DFT results

non-crystalline InGaZnO<sub>4</sub> with OH, rearranged, then with added HF at an areal density of 0.9 nm⁻², recoil ejection of F from the surface, single recoil event of 5.699 eV, F knocked outward at 0° to the surface normal, starting 0.22 Å below the highest atom, 1 F-Ga bond to the substrate, 1.16 nm² supercell at 0 K; r²SCAN molecular dynamics (remark: the fragment may still share charge with the slab where its flight was stopped; a learned potential made the glass); local magnetic moment in the atomic spheres of the F at 7.27 fs: 0.00 μ_B; local magnetic moment in the atomic spheres of the F at 15.44 fs: 0.00 μ_B; local magnetic moment in the atomic spheres of the F at 24.42 fs: 0.00 μ_B; local magnetic moment in the atomic spheres of the F at 33.42 fs: 0.00 μ_B; local magnetic moment in the atomic spheres of the F at 45.42 fs: 0.28 μ_B; local magnetic moment in the atomic spheres of the F at 57.42 fs: 0.36 μ_B